Computed values

Task: estimate the derived from r2SCAN and from the RPA on formation and cohesion (on r2SCAN's orbitals) result for CaGeTe2 in R-3m.
Answer: disagreement between the RPA's formation energy and the functional's 0.057 eV per atom